Relaxed structures from a DFT study of Ni on Ga's site at the Ga core of the 30° Shockley partial in GaP (F-43m)

They can include metastable forms and reference structures, such as a clean host or a free molecule. Learned potentials proposed many of the starting structures, and made any amorphous part.

The defect in the dipole's cell (Ga287NiP288, charge +2, net moment 1 μB), relaxed in r2SCAN:
576
Lattice="20.6184 -18.908 0.9328 19.5518 18.908 -0.8187 0 0 15.4207" pbc="T T T"
P 12.014 9.039 -0.334
Ga 27.623 9.826 -0.278
P 16.534 5.898 -0.167
Ga 25.434 6.684 -0.17
P 18.737 9.037 -0.158
P 25.41 9.036 -0.193
Ga 14.257 9.823 -0.228
P 14.279 12.195 -0.219
Ga 23.187 12.961 -0.151
Ga 16.6 3.541 -0.096
Ga 23.282 3.536 -0.053
P 23.223 5.891 -0.125
Ga 18.764 6.678 -0.132
Ga 20.964 9.819 -0.149
P 20.965 12.178 -0.129
Ga 16.523 12.973 -0.145
P 16.58 15.338 -0.079
P 23.208 15.32 -0.087
P 21.072 2.744 -0.041
Ga 18.826 16.135 -0.046
P 12.475 -0.442 0.145
P 18.98 -0.396 0.082
P 25.729 -0.39 0.143
Ga 14.632 0.397 0.064
Ga 21.194 0.388 0.077
P 16.892 -3.538 0.211
P 23.61 -3.538 0.234
Ga 19.109 -2.753 0.187
Ga 27.944 0.447 0.197
Ga 12.496 -2.807 0.278
Ga 25.84 -2.751 0.288
P 28.166 -6.679 0.411
Ga 10.317 -6.056 0.446
Ga 30.4 -5.852 0.511
P 10.347 -3.743 0.452
P 30.423 -3.457 0.452
P 8.072 -6.742 0.564
Ga 5.862 -2.792 0.678
Ga 32.693 -2.678 0.756
P 5.901 -0.415 0.812
Ga 3.752 0.423 0.909
P 39.617 -0.403 1.023
P 32.783 -0.305 0.978
Ga 37.414 0.406 1.061
P 4.058 2.771 1.141
Ga 6.33 3.538 1.214
P 6.385 5.9 1.32
Ga 33.144 3.623 1.416
P 33.204 5.966 1.462
Ga 8.639 6.652 1.506
P 9.211 -0.602 1.612
P 10.988 2.694 1.629
Ga 28.752 6.747 1.63
P 28.744 9.085 1.636
Ga 10.893 9.845 1.569
P 30.999 2.74 1.692
Ga 13.216 3.527 1.742
P 13.163 5.889 1.667
Ga 15.4 6.677 1.744
P 15.384 9.042 1.712
Ga 24.297 9.818 1.743
Ga 26.594 3.56 1.832
P 19.885 5.892 1.806
P 26.556 5.915 1.75
Ga 22.105 6.676 1.801
P 22.078 9.033 1.777
Ga 17.619 9.822 1.766
P 17.633 12.186 1.784
P 24.293 12.173 1.761
Ga 19.865 12.971 1.808
P 17.728 2.749 1.857
P 24.399 2.75 1.881
Ga 19.949 3.534 1.874
P 19.912 15.333 1.875
Ga 22.142 16.13 1.867
P 15.661 -0.397 2.045
P 22.323 -0.404 2.015
Ga 11.305 0.371 1.998
Ga 17.873 0.395 2.011
Ga 24.522 0.394 2.009
P 18.017 -16.137 2.084
Ga 20.243 -15.338 2.064
P 20.238 -3.542 2.124
Ga 15.784 -2.755 2.14
Ga 22.459 -2.762 2.138
P 20.301 -12.978 2.151
Ga 15.872 -12.171 2.206
Ga 22.534 -12.193 2.169
P 15.871 -9.818 2.237
P 22.556 -9.83 2.204
Ga 18.094 -9.037 2.199
P 18.071 -6.68 2.189
P 24.789 -6.681 2.237
Ga 20.294 -5.9 2.181
P 13.577 -3.557 2.223
P 27.003 -3.514 2.243
P 29.087 -0.295 2.194
Ni 31.083 0.554 2.155
Ga 24.792 -9.05 2.254
Ga 13.616 -5.914 2.261
Ga 27.026 -5.89 2.313
Ga 9.189 -2.89 2.303
Ga 29.241 -2.676 2.325
P 29.279 -9.873 2.403
Ga 11.419 -9.062 2.366
P 11.407 -6.717 2.395
P 31.529 -6.678 2.46
Ga 6.957 -5.963 2.506
Ga 33.775 -5.906 2.624
P 6.973 -3.611 2.554
Ga 7.207 0.388 2.623
P 33.821 -3.533 2.674
Ga 36.084 -2.764 2.779
P 2.722 -0.408 2.84
P 36.249 -0.395 2.943
Ga 0.527 0.407 2.879
Ga 34.046 0.429 2.921
P 7.499 2.706 3.13
P 34.265 2.783 3.276
Ga 32.095 6.738 3.406
Ga 9.78 3.438 3.481
Ga 29.867 3.691 3.517
P 9.775 5.829 3.465
P 29.862 6.014 3.54
P 12.015 9.037 3.521
Ga 12.014 6.655 3.569
Ga 14.255 9.826 3.625
Ga 27.63 9.841 3.582
P 14.274 12.2 3.631
P 14.354 2.742 3.713
P 16.529 5.891 3.69
P 23.228 5.896 3.731
Ga 18.76 6.676 3.724
Ga 25.438 6.695 3.68
P 18.739 9.037 3.698
P 25.415 9.048 3.663
Ga 20.967 9.822 3.707
P 20.976 12.184 3.727
Ga 16.517 12.975 3.708
Ga 23.202 12.972 3.705
P 21.076 2.747 3.816
P 27.707 2.775 3.753
Ga 16.59 3.531 3.764
Ga 23.283 3.539 3.8
P 16.567 15.341 3.772
P 23.252 15.336 3.767
Ga 18.809 16.133 3.81
P 19.013 -0.399 3.937
Ga 14.481 0.392 3.942
Ga 21.218 0.391 3.935
P 21.334 -16.137 3.985
Ga 16.922 -15.329 4.027
Ga 23.575 -15.341 4.008
Ga 19.12 -2.756 4.043
P 12.236 -0.417 4.042
P 25.58 -0.413 3.979
Ga 27.74 0.402 3.959
P 16.969 -12.971 4.113
P 23.642 -12.981 4.099
Ga 19.193 -12.185 4.086
P 19.203 -9.826 4.122
Ga 21.432 -9.046 4.127
P 21.414 -6.687 4.117
Ga 16.958 -5.901 4.119
Ga 23.644 -5.912 4.149
P 23.59 -3.553 4.088
P 16.907 -3.544 4.065
Ga 12.443 -2.769 4.138
Ga 25.814 -2.764 4.13
Ga 25.885 -12.206 4.17
P 25.915 -9.838 4.194
Ga 14.763 -9.042 4.175
P 14.742 -6.69 4.172
P 12.547 -9.834 4.259
Ga 28.157 -9.061 4.304
P 28.168 -6.68 4.263
Ga 10.261 -5.895 4.311
P 10.223 -3.507 4.323
P 30.432 -3.48 4.285
P 8.062 -6.716 4.425
Ga 30.407 -5.869 4.357
Ga 5.934 -2.793 4.529
Ga 32.704 -2.748 4.601
P 6.177 -0.425 4.625
Ga 3.929 0.395 4.735
Ga 30.854 0.641 4.71
P 32.944 -0.383 4.858
P 39.552 -0.404 4.881
Ga 37.354 0.412 4.906
P 4.088 2.757 4.988
Ga 6.347 3.526 5.055
Ga 33.184 3.627 5.214
P 6.394 5.893 5.163
P 33.206 5.967 5.308
P 30.974 2.879 5.401
Ga 8.643 6.652 5.354
Ga 10.894 9.843 5.424
P 10.947 2.67 5.509
P 13.152 5.873 5.527
Ga 28.752 6.74 5.489
P 28.746 9.08 5.497
Ga 13.197 3.504 5.608
P 26.553 5.921 5.607
Ga 15.392 6.669 5.6
P 15.38 9.037 5.565
P 22.077 9.032 5.633
Ga 17.617 9.82 5.619
Ga 24.296 9.814 5.6
P 17.632 12.186 5.635
P 24.288 12.167 5.623
P 17.732 2.749 5.711
P 24.397 2.751 5.741
Ga 19.951 3.534 5.729
Ga 26.587 3.569 5.655
P 19.886 5.892 5.661
Ga 22.106 6.675 5.656
Ga 19.865 12.972 5.659
P 19.914 15.335 5.721
Ga 22.145 16.136 5.708
P 15.678 -0.403 5.844
P 29.027 -0.357 5.847
Ga 17.883 0.394 5.837
P 18.002 -16.136 5.938
Ga 20.232 -15.337 5.921
P 22.313 -0.404 5.897
Ga 24.51 0.397 5.895
P 20.294 -12.977 6.006
Ga 22.527 -12.19 6.025
P 18.07 -6.68 6.05
Ga 20.294 -5.901 6.04
P 13.579 -3.563 6.045
P 20.237 -3.542 5.986
Ga 15.785 -2.759 5.98
Ga 22.459 -2.762 5.998
Ga 11.181 0.363 6.048
Ga 15.874 -12.168 6.054
P 15.871 -9.817 6.095
P 22.551 -9.829 6.059
Ga 24.788 -9.053 6.111
Ga 18.094 -9.037 6.056
P 24.784 -6.687 6.091
Ga 13.62 -5.919 6.1
P 26.99 -3.533 6.086
Ga 29.222 -2.712 6.128
Ga 11.42 -9.067 6.185
P 11.409 -6.723 6.186
Ga 27.02 -5.904 6.164
P 29.28 -9.874 6.255
P 31.53 -6.682 6.314
Ga 6.952 -5.973 6.379
P 6.951 -3.627 6.45
Ga 9.159 -2.888 6.373
Ga 33.778 -5.919 6.485
P 33.824 -3.544 6.542
Ga 36.086 -2.77 6.64
P 2.739 -0.399 6.631
Ga 0.531 0.407 6.688
Ga 7.082 0.405 6.676
P 36.238 -0.397 6.823
Ga 34.054 0.461 6.827
P 7.462 2.734 7.007
P 9.157 -0.597 7.059
P 34.239 2.802 7.125
P 9.766 5.842 7.323
Ga 32.099 6.748 7.254
Ga 9.758 3.459 7.35
Ga 29.869 3.62 7.359
P 29.885 5.962 7.389
Ga 12.01 6.658 7.426
P 12.014 9.038 7.376
Ga 27.625 9.822 7.442
P 16.534 5.899 7.544
Ga 25.434 6.687 7.539
P 25.411 9.037 7.521
Ga 14.257 9.823 7.481
P 14.278 12.195 7.489
P 14.377 2.742 7.567
P 27.707 2.787 7.594
Ga 16.601 3.542 7.617
P 23.223 5.893 7.59
Ga 18.764 6.678 7.579
P 18.737 9.038 7.553
Ga 20.964 9.819 7.563
P 20.965 12.179 7.582
Ga 16.522 12.974 7.564
Ga 23.187 12.961 7.561
P 16.577 15.341 7.629
P 23.208 15.32 7.623
Ga 27.88 0.448 7.746
P 21.072 2.745 7.675
Ga 23.281 3.538 7.657
Ga 18.824 16.136 7.664
P 21.337 -16.138 7.832
P 18.977 -0.397 7.802
P 25.693 -0.401 7.818
Ga 14.633 0.397 7.777
Ga 21.19 0.389 7.803
Ga 16.918 -15.328 7.88
Ga 23.581 -15.345 7.852
P 23.643 -12.985 7.946
Ga 19.193 -12.185 7.942
P 16.891 -3.539 7.923
P 23.606 -3.543 7.942
Ga 19.108 -2.754 7.9
P 12.476 -0.442 7.857
P 16.965 -12.971 7.967
Ga 25.889 -12.216 8.019
P 19.206 -9.826 7.978
P 25.915 -9.845 8.047
Ga 14.754 -9.037 8.03
Ga 21.435 -9.044 7.984
P 14.728 -6.683 8.03
P 21.421 -6.683 7.973
Ga 16.948 -5.897 7.975
Ga 23.652 -5.906 8.003
Ga 12.496 -2.807 7.99
Ga 25.836 -2.762 7.982
P 12.53 -9.812 8.113
P 28.165 -6.684 8.116
P 30.416 -3.473 8.126
Ga 28.158 -9.067 8.158
Ga 10.317 -6.057 8.158
Ga 30.403 -5.871 8.208
P 10.348 -3.743 8.165
P 8.073 -6.745 8.281
Ga 5.862 -2.793 8.39
Ga 32.69 -2.777 8.467
P 5.901 -0.415 8.521
Ga 3.752 0.423 8.616
P 32.942 -0.398 8.745
P 39.596 -0.4 8.732
Ga 37.389 0.41 8.764
P 4.058 2.77 8.851
Ga 6.33 3.537 8.924
P 6.384 5.9 9.03
Ga 33.213 3.648 9.09
Ga 30.974 0.637 9.244
P 33.211 5.979 9.162
Ga 8.639 6.651 9.217
P 9.211 -0.603 9.323
P 10.987 2.694 9.339
P 30.989 2.918 9.315
Ga 28.767 6.715 9.342
Ga 10.892 9.842 9.28
P 13.162 5.89 9.378
P 15.383 9.042 9.423
P 28.753 9.061 9.351
Ga 13.215 3.528 9.453
Ga 26.597 3.562 9.525
P 19.885 5.892 9.518
P 26.562 5.912 9.462
Ga 15.399 6.678 9.455
Ga 22.106 6.676 9.515
P 22.078 9.033 9.489
Ga 17.618 9.823 9.475
Ga 24.298 9.816 9.456
P 17.632 12.186 9.493
P 24.293 12.172 9.473
Ga 19.864 12.971 9.517
P 17.729 2.749 9.57
P 24.409 2.747 9.592
Ga 19.951 3.535 9.589
P 19.912 15.334 9.583
Ga 22.141 16.131 9.576
P 22.35 -0.401 9.734
Ga 11.304 0.371 9.709
Ga 17.873 0.395 9.729
Ga 24.56 0.393 9.729
P 18.003 -16.135 9.79
Ga 20.237 -15.339 9.772
P 20.244 -3.539 9.836
P 15.661 -0.398 9.759
P 28.996 -0.387 9.762
P 20.296 -12.979 9.86
Ga 15.882 -12.163 9.91
Ga 22.531 -12.196 9.878
P 15.874 -9.814 9.945
P 22.553 -9.832 9.914
Ga 18.097 -9.034 9.908
P 18.073 -6.678 9.9
P 24.785 -6.688 9.946
Ga 20.297 -5.898 9.892
P 13.577 -3.559 9.934
P 26.993 -3.536 9.947
Ga 15.784 -2.756 9.852
Ga 22.467 -2.76 9.85
Ga 24.789 -9.055 9.964
Ga 13.616 -5.917 9.971
Ga 27.022 -5.909 10.021
Ga 9.189 -2.89 10.014
Ga 29.236 -2.759 10.009
P 29.277 -9.874 10.113
Ga 11.422 -9.07 10.076
P 11.407 -6.724 10.106
P 31.527 -6.68 10.169
Ga 6.958 -5.965 10.221
Ga 33.779 -5.927 10.343
P 6.973 -3.613 10.266
Ga 7.207 0.388 10.332
P 33.825 -3.552 10.402
Ga 36.089 -2.777 10.495
P 2.72 -0.407 10.546
Ga 0.525 0.408 10.584
P 36.262 -0.403 10.678
Ga 34.092 0.462 10.716
P 7.499 2.706 10.84
P 34.251 2.807 10.996
Ga 32.111 6.728 11.124
Ga 9.78 3.439 11.192
P 9.774 5.83 11.176
P 12.013 9.039 11.233
Ga 29.862 3.64 11.291
P 29.887 5.969 11.263
Ga 12.012 6.657 11.281
Ga 14.255 9.822 11.339
Ga 27.637 9.826 11.295
P 14.353 2.741 11.424
P 16.528 5.892 11.4
P 23.233 5.893 11.443
Ga 18.759 6.677 11.435
Ga 25.445 6.688 11.397
P 18.737 9.038 11.408
P 25.419 9.042 11.374
Ga 20.965 9.823 11.417
P 14.274 12.195 11.351
P 20.975 12.185 11.436
Ga 16.518 12.97 11.421
Ga 23.201 12.973 11.414
P 21.086 2.746 11.528
P 27.71 2.779 11.466
Ga 16.589 3.532 11.474
Ga 23.295 3.536 11.515
P 16.57 15.335 11.487
P 23.251 15.337 11.476
Ga 18.813 16.131 11.52
P 19.027 -0.397 11.65
P 21.33 -16.136 11.693
Ga 16.93 -15.323 11.741
Ga 23.573 -15.341 11.716
P 25.682 -0.406 11.688
Ga 14.478 0.392 11.653
Ga 21.237 0.391 11.652
Ga 27.86 0.443 11.68
P 16.967 -12.966 11.825
P 23.64 -12.981 11.809
Ga 19.195 -12.183 11.797
P 19.205 -9.823 11.833
Ga 21.435 -9.043 11.838
P 21.419 -6.682 11.827
Ga 16.96 -5.901 11.83
P 16.91 -3.544 11.776
P 23.605 -3.544 11.799
Ga 12.442 -2.771 11.848
Ga 19.124 -2.755 11.755
Ga 25.837 -2.768 11.847
P 12.234 -0.418 11.753
Ga 25.884 -12.206 11.88
P 25.914 -9.838 11.905
Ga 14.765 -9.044 11.887
P 14.743 -6.692 11.883
Ga 23.651 -5.907 11.86
P 12.549 -9.843 11.97
Ga 28.157 -9.063 12.016
P 28.166 -6.681 11.975
Ga 10.261 -5.9 12.021
P 10.223 -3.51 12.033
P 30.425 -3.477 12.002
P 8.065 -6.728 12.135
Ga 30.407 -5.874 12.071
Ga 5.933 -2.792 12.239
Ga 32.704 -2.772 12.332
P 6.176 -0.424 12.334
Ga 3.929 0.397 12.443
P 32.968 -0.399 12.619
P 39.568 -0.405 12.591
Ga 37.379 0.415 12.632
P 4.087 2.758 12.696
Ga 6.347 3.527 12.764
P 6.394 5.894 12.874
Ga 33.221 3.639 12.979
P 33.214 5.976 13.036
Ga 8.643 6.654 13.065
Ga 10.892 9.849 13.137
Ga 31.015 0.625 13.237
P 10.946 2.67 13.219
P 31.001 2.912 13.214
P 13.151 5.873 13.237
Ga 28.769 6.709 13.221
P 28.753 9.057 13.208
Ga 13.195 3.504 13.318
P 26.563 5.91 13.322
Ga 15.392 6.669 13.311
P 15.38 9.035 13.278
P 22.076 9.032 13.342
Ga 17.617 9.819 13.33
Ga 24.295 9.813 13.309
P 17.633 12.184 13.347
P 24.287 12.166 13.331
P 17.733 2.749 13.419
Ga 19.952 3.535 13.437
Ga 26.606 3.559 13.407
P 19.886 5.892 13.369
Ga 22.106 6.675 13.365
Ga 19.866 12.971 13.369
P 19.916 15.334 13.431
Ga 22.146 16.137 13.418
Ga 17.883 0.394 13.543
P 24.414 2.746 13.454
Ga 20.233 -15.334 13.631
P 15.678 -0.403 13.552
P 22.358 -0.399 13.603
Ga 24.574 0.393 13.614
P 18.001 -16.131 13.654
P 20.295 -12.975 13.717
Ga 22.528 -12.188 13.735
P 20.246 -3.537 13.696
Ga 15.784 -2.76 13.69
Ga 22.469 -2.758 13.71
P 29.007 -0.384 13.654
Ga 15.883 -12.163 13.774
P 15.875 -9.813 13.808
P 22.552 -9.827 13.769
Ga 24.789 -9.052 13.822
Ga 18.098 -9.033 13.768
P 18.074 -6.677 13.76
P 24.785 -6.685 13.803
Ga 13.62 -5.921 13.811
Ga 20.299 -5.897 13.75
P 13.579 -3.564 13.755
P 26.994 -3.534 13.809
Ga 11.179 0.363 13.757
Ga 11.421 -9.073 13.898
P 11.409 -6.728 13.896
Ga 27.022 -5.905 13.88
Ga 29.238 -2.754 13.886
P 29.28 -9.871 13.967
P 31.526 -6.672 14.034
Ga 6.951 -5.973 14.084
Ga 9.158 -2.887 14.082
Ga 33.777 -5.915 14.204
P 6.95 -3.626 14.158
P 33.822 -3.542 14.271
P 2.747 -0.4 14.341
Ga 36.088 -2.773 14.354
Ga 0.543 0.408 14.4
Ga 7.081 0.406 14.386
P 36.28 -0.406 14.54
Ga 34.106 0.44 14.633
P 7.462 2.734 14.717
P 9.156 -0.596 14.768
P 34.255 2.798 14.878
P 9.766 5.842 15.033
Ga 32.096 6.75 14.988
Ga 9.757 3.459 15.06
P 29.891 5.948 15.135
Ga 12.01 6.659 15.136
Ga 29.911 3.597 15.236
P 14.377 2.741 15.276
P 27.728 2.779 15.334
P 21.339 -16.137 15.541
Ga 16.922 -15.324 15.606
Ga 23.582 -15.344 15.561
P 16.971 -12.968 15.685
P 23.645 -12.983 15.656
Ga 19.196 -12.182 15.656
Ga 25.89 -12.214 15.729
P 19.208 -9.823 15.69
Ga 14.755 -9.037 15.745
Ga 21.437 -9.041 15.696
P 14.728 -6.682 15.741
P 21.423 -6.681 15.684
Ga 16.948 -5.896 15.686
Ga 23.654 -5.901 15.717
P 12.531 -9.81 15.827
P 25.917 -9.843 15.759
Ga 28.158 -9.062 15.871
